Task: estimate the r2SCAN result for AgGa2ZrO6 (#14).
Answer: volume 12.6 Å³/atom